K2Hg3S4 [Pbcn]; HSE06; theoretical minimum direct band gap: 2.68 eV; theoretical band gap in the presence of spin-orbit coupling: 2.67 eV
LiZn4AlSi6S6 [Cmc21]; HSE06; theoretical minimum direct band gap: 1.35 eV
cubic calcium metagermanate perovskite; HSE06; theoretical minimum direct band gap: 3.93 eV; theoretical band gap in the presence of spin-orbit coupling: 2.89 eV
LiLa3MgO6 [R-3c]; HSE06; theoretical minimum direct band gap: 5.36 eV
Zn4TiGe2SiN8 [P1]; HSE06; theoretical minimum direct band gap: 4.09 eV
Ba3NF3 [P21/m]; r2SCANh; theoretical minimum direct band gap: 2.54 eV; theoretical band gap in the presence of spin-orbit coupling: 2.17 eV; ρ_calc: 5.05 g/cm3; energy above the convex hull of competing phases: 41 meV per atom
Si4O7Te [P-3m1]; HSE06; theoretical minimum direct band gap: 4.52 eV
K9Sb3H5Br [P1]; HSE06; theoretical minimum direct band gap: 2.63 eV; theoretical band gap in the presence of spin-orbit coupling: 2.49 eV
aluminum monotelluride [R3m]; HSE06+D3; theoretical minimum direct band gap: 2.49 eV; theoretical band gap in the presence of spin-orbit coupling: 1.08 eV; ρ_calc: 4.38 g/cm3; energy above the convex hull of competing phases: 16 meV per atom
CsSbSe3 [Immm]; HSE06; theoretical minimum direct band gap: 1.28 eV
Li2Mg3F8 [P43212]; HSE06; theoretical minimum direct band gap: 8.86 eV
GaRh3O6 [R3]; HSE06; theoretical minimum direct band gap: 3.11 eV
Cu2AuPS4 [I-4]; HSE06+D3; theoretical minimum direct band gap: 2.05 eV; theoretical band gap in the presence of spin-orbit coupling: 1.99 eV; ρ_calc: 5.60 g/cm3; energy above the convex hull of competing phases: 68 meV per atom
ordered MgSn0.5Si0.5P2 [I-4]; HSE06; theoretical minimum direct band gap: 2.32 eV
YBiO4 [P4/nbm]; HSE06+D3; theoretical minimum direct band gap: 2.66 eV; theoretical band gap in the presence of spin-orbit coupling: 2.65 eV; ρ_calc: 7.92 g/cm3; energy above the convex hull of competing phases: 1 meV per atom
Mg2Sn3O8 [P4332]; HSE06; theoretical minimum direct band gap: 4.30 eV; ρ_calc: 5.37 g/cm3; energy above the convex hull of competing phases: 46 meV per atom